Computed values

pristine RuAl(110), surface Ru atom (bonded to 6 Al and 4 Ru, and to Ga of the adsorbate; level with the adsorbate-free surface's top heavy atom) beside reacted GaCl3 (split into ClGa (on Ru) and 2 × Cl (on Al and Ru)), at a coverage of 1.00/nm² by RPBE ΔSCF on r2SCAN+rVV10 geometries (remark: its lab check passed, but had no case like this; its calibration, in a metal, may not carry over; other products may be lower) => core-level Ru 3d5/2 binding energy (from the Fermi level, calibrated to one measured line) 278.70 eV
Ru(0001)-(2×2) with 0.25 ML of O in hcp sites, surface Ru atom (bonded to 9 Ru, and to Cl of the adsorbate; 1.2 Å below the adsorbate-free surface's top heavy atom; one of 3 alike) beside reacted GeCl4 (split into Cl2Ge (on O and Ru) and 2 × Cl (on Ru)), at a coverage of 0.99/nm² by RPBE ΔSCF on r2SCAN+rVV10 geometries (remark: its lab check passed, but had no case like this; other products may be lower) => core-level Ru 3d5/2 binding energy (from the Fermi level, calibrated to one measured line) 279.70 eV, core-level Ru 3d5/2 binding-energy shift (relative to the substrate's own line) -0.29 eV